Mn2Mo2Cr3Ru [Pmmm]
functional: PBEsol+DMFT
maximum long-time d-shell magnetic moment in the paramagnetic phase: 2.809 Bohr magnetons
largest equal-time local magnetic moment of any d shell: 3.185 Bohr magnetons